At the DFT (r2SCAN) level, grain-boundary Ag in bcc Mo, S3 (112)[1-10] symmetric tilt boundary (substituting on the most open Mo site, one solute atom per 0.73 nm²) (remark: this method missed its lab check) shows a segregation energy from substitutional solution in bulk molybdenum (negative when the solute is bound) of -0.30 eV.